DFT results

| Formula | System | Theory | Remark | Result |
|---|---|---|---|---|
| gaseous BH(PH3) | name: hydrido(phosphine)boron | B2GP-PLYP-D3(BJ)//ωB97X-D3(BJ) | not checked against measurements | IE_v 7.20 eV; ionization energy (adiabatic) 6.89 eV; adiabatic electron affinity 0.37 eV; vertical photodetachment energy of the anion 0.59 eV |
| Si(100)-(2×1), with one H on each dimer atom | reaction MoCl5 → MoCl5* (in which the surface's Si-Si bond parts), 1.18 nm² cell, gas at 10 Pa | transition-state theory on rev-vdW-DF2//r²SCAN+rVV10 | this method missed its lab check on sticking probabilities; a spin crossing wasn't calculated; a structure isn't fully relaxed; other bonds change too; the product can fall back, so it assumes a further step that takes 1 s; with estimated vibrations | base-10 logarithm of the per-site net rate in s⁻¹ at 150 °C, assuming no competing reactions -13.4; base-10 logarithm of the per-site net rate in s⁻¹ at 250 °C, assuming no competing reactions -13.4; base-10 logarithm of the per-site net rate in s⁻¹ at 350 °C, assuming no competing reactions -13.4; base-10 logarithm of the per-site net rate in s⁻¹ at 450 °C, assuming no competing reactions -13.4 |